{"formula": "orthorhombic Rb2Pd3Te4", "sg": "#70", "case": "+3% uniaxial strain along [100]", "xc": "PBE", "longest Te bond length in the first coordination shell [Å]": 2.660, "mean transverse normal strain [%]": -1.171}
{"formula": "WMo3Te8", "sg": "Pmm2", "xc": "rev-vdW-DF2", "longest Te bond length in the first coordination shell [Å]": 2.737}
{"formula": "monoclinic Zn4Se3Te", "sg": "#8", "case": "+2% uniaxial strain along [010]", "xc": "PBE", "longest Te bond length in the first coordination shell [Å]": 2.653, "mean transverse normal strain [%]": -0.565}
{"formula": "orthorhombic InGaSeTe", "sg": "#46", "case": "+1.5% biaxial strain in the (001) plane", "xc": "PBE", "longest Te bond length in the first coordination shell [Å]": 2.684, "strain along the (001) plane normal [%]": -1.224}
{"formula": "In3GaTe2Se2", "sg": "Cm", "case": "-1.5% uniaxial strain along [100]", "xc": "PBE+D3(BJ)", "longest Te bond length in the first coordination shell [Å]": 2.837, "mean transverse normal strain [%]": 0.289}
{"formula": "orthorhombic MnOTe", "sg": "#44", "case": "+2% biaxial strain in the (001) plane", "xc": "PBEsol", "longest Te bond length in the first coordination shell [Å]": 2.695, "strain along the (001) plane normal [%]": -2.146}
{"formula": "orthorhombic SnTeO4", "sg": "#65", "case": "at 10 GPa", "xc": "PBEsol", "longest Te bond length in the first coordination shell [Å]": 2.141, "volumetric change [%]": -5.097}
{"formula": "Mo4S3Te5", "sg": "Cm", "case": "-2.4% uniaxial strain along [010]", "xc": "r2SCAN+rVV10", "longest Te bond length in the first coordination shell [Å]": 2.744, "mean transverse normal strain [%]": 0.493}
{"formula": "monoclinic BiSb5Te9", "sg": "#8", "case": "+1.2% biaxial strain in the (001) plane", "xc": "PBE+D3(BJ)", "longest Te bond length in the first coordination shell [Å]": 3.216, "strain along the (001) plane normal [%]": -1.299}
{"formula": "monoclinic As2Te3", "sg": "#12", "case": "-0.8% uniaxial strain along [100]", "xc": "PBE+D3(BJ)", "longest Te bond length in the first coordination shell [Å]": 3.123, "mean transverse normal strain [%]": 0.131}
{"formula": "monoclinic BiSb3SeTe5", "sg": "#8", "case": "-2% biaxial strain in the (001) plane", "xc": "r2SCAN+D3(BJ)", "longest Te bond length in the first coordination shell [Å]": 3.223, "strain along the (001) plane normal [%]": 2.170}
{"formula": "orthorhombic In8SeSTe6", "sg": "#35", "case": "-1.5% uniaxial strain along [010]", "xc": "PBE", "longest Te bond length in the first coordination shell [Å]": 2.864, "mean transverse normal strain [%]": 0.310}
{"formula": "monoclinic W2Mo2Se7Te", "sg": "#6", "case": "+1.5% biaxial strain in the (100) plane", "xc": "rev-vdW-DF2", "longest Te bond length in the first coordination shell [Å]": 2.728, "strain along the (100) plane normal [%]": -1.035}
{"formula": "orthorhombic AuAlTeSe", "sg": "#25", "case": "at 4 GPa", "xc": "PBE+D3(BJ)", "longest Te bond length in the first coordination shell [Å]": 2.765, "volumetric change [%]": -8.308}
{"formula": "orthorhombic Mg3SeTe2", "sg": "#44", "case": "+2.25% biaxial strain in the (010) plane", "xc": "r²SCAN", "longest Te bond length in the first coordination shell [Å]": 2.812, "strain along the (010) plane normal [%]": -1.807}
{"formula": "orthorhombic MnZn3SeTe3", "sg": "#38", "xc": "PBEsol", "longest Te bond length in the first coordination shell [Å]": 2.688}